{"compound": "CsSrCl3", "space_group": "P4/mbm", "method": "r²SCAN", "formation energy [eV per atom]": -2.64}